Computed values

- ordered Cs1.5Rb0.5MoO4 in P-3m1: r2SCAN meta-GGA r2SCAN-calculated gap in the absence of spin-orbit effects 5.02 eV
- HgSb$_{2}$ in I4$_{1}$/amd: r2SCAN+rVV10 spectral width of the indefinite-permittivity range 0.00 eV, mean ε2 over 800–2500 nm (interband only, no Drude term) 68
- Ce$_{2}$CoGe in P2$_{1}$/m: r2SCAN meta-GGA J$_{s}$ 0.15 T, spin polarization ratio at the Fermi level 58 %
- MnNi$_{3}$Zn$_{4}$ in Immm: r2SCAN meta-GGA normalized volume derivative of the magnetic moment, (V/M)(dM/dV) 0.36, bulk modulus under hydrostatic loading 145 GPa
- Sr$_{2}$ZnSi$_{2}$ in C2/m: r2SCAN meta-GGA N(E$_{F}$) 0.29 per eV per atom
- AgVO$_{3}$ in P2$_{1}$/m: r2SCAN meta-GGA energy offset between the first and second valence bands 0.00 eV
- GdAu2 in I4/mmm: r2SCAN meta-GGA calculated fundamental gap including spin–orbit effects 0.00 eV
- Ba$_{2}$Cu$_{2}$SeSF$_{2}$ in P4mm: r2SCAN meta-GGA average Bader volume per Ba atom 23.9 Å^3, average Bader volume per Cu atom 13.7 Å^3, average Bader volume per Se atom 28.4 Å^3, average Bader volume per S atom 25.2 Å^3, average Bader volume per F atom 14.6 Å^3
- PdTiO$_{4}$ in Cmmm: r2SCAN meta-GGA elastic stiffness constant C$_{11}$ 516 GPa, elastic stiffness constant C$_{12}$ 32.1 GPa, elastic stiffness constant C$_{13}$ 143 GPa, elastic stiffness constant C$_{22}$ 449 GPa, elastic stiffness constant C$_{23}$ 178 GPa, elastic stiffness constant C$_{33}$ 470 GPa
- Co3TmB2 in P6/mmm: r2SCAN meta-GGA elastic stiffness constant C$_{11}$ 415 GPa, elastic stiffness constant C$_{12}$ 102 GPa, elastic stiffness constant C$_{13}$ 143 GPa, elastic stiffness constant C$_{33}$ 357 GPa, elastic stiffness constant C$_{44}$ 151 GPa
- La$_{7}$Bi in Fm-3m: r2SCAN meta-GGA ε$_{1}$ at 633 nm -13, dielectric loss factor ε″ at 633 nm wavelength 18
- Tl$_{2}$TcBr$_{5}$Cl in I4mm: r2SCAN+rVV10 shifted to the HSE06 gap calculated onset energy in excess of the band gap E$_{g}$ 0.28 eV, E$_{onset}$ (direct absorption, α = 10/μm) 2.86 eV, absorption coefficient at 589 nm from direct transitions 0.00 per μm, ideal PCE at 0.5 μm absorber thickness (direct transitions only) 8.5 %